{"formula": "Cs2CuF6", "sg": "Fm-3m, #225", "xc": "DFT (LDA)", "maximum local spin moment [μ_B]": 0.433}
{"formula": "Na2BrCl", "sg": "P4/mmm, #123", "xc": "hybrid DFT (HSE06)", "remark": "doubtful: it includes the strain energy of another functional's geometry", "mixing energy relative to NaCl and NaBr in the Fm-3m structure [meV per atom]": 11.87}